Simulation summary

## Pt [Im-3m]
PET-OMAD-S (machine-learned potential) results
total energy relative to the hexagonal close-packed (A3) phase: 53.44 meV/atom